Crystal; System; Functional; ⁶⁹Ga quadrupole coupling constant [MHz]; net unpaired spin inside the atomic Voronoi polyhedron [electrons]
α-gallium nitride; Li_Ga, charge -1, spin 1/2, about C3v symmetry, nucleus: Ga with 4 N at 1.94 to 1.95 Å, 4.37 Å from the atom with the most spin, mean of 6 alike; PBEsol on HSE06 geometries; 2.38; 0.001